| crystal | space group | case | theory | remark | result |
|---|---|---|---|---|---|
| alpha-quartz silica | - | Li at an interstitial site, charge 0, spin 1/2, about C1 symmetry, nucleus: O with 2 Si at 1.61 to 1.63 Å, 3.29 Å from the atom with the most spin | r2SCAN on HSE06 geometries | this charge is never the stable one; its structure isn't quite that of the measured centre | quadrupole coupling eQVzz/h of ¹⁷O -5.29 MHz; net spin on the atom (in its Voronoi cell) 0.026 electrons |
| wurtzite GaN | P63mc | F on N's site next to a vacancy of Ga, charge 0, spin 1/2, about C1 symmetry, nucleus: F with 3 Ga at 2.06 to 2.11 Å, part of the defect, 3.62 Å from the atom with the most spin | HSE06 | - | net spin on the atom (in its Voronoi cell) 0.000 electrons |
| cassiterite (tin dioxide) | - | Zn-on-Sn substitution, charge -2 | r2SCAN | - | distance from Zn to O (the 2 nearest O) 2.09 Å; stretching force constant between Zn and O (the 2 nearest O) 2.2 eV/Å²; distance from Zn to O (the 3rd to 6th nearest O) 2.11 Å; stretching force constant between Zn and O (the 3rd to 6th nearest O) 1.7 eV/Å² |
| ZnEt2 adsorbed on a free monolayer of MoS2, with one top S in 16 missing | - | coverage 0.72 per nm², intact | r2SCAN+rVV10 | - | deformation energy of the surface 0.00 eV; deformation energy of the adsorbate 0.02 eV; interaction energy of the deformed adsorbate and surface -0.63 eV; nonlocal dispersion term of the adsorption energy -0.41 eV |